Within r2SCAN meta-GGA, B2Al5As4Sb3 in No. 160 is found to have a formation energy of -0.11 eV per atom. Within SevenNet-l3i5+D3(BJ) (machine-learned potential), Rb2MgCdF6 in No. 225 is found to have a formation energy of -2.96 eV per atom.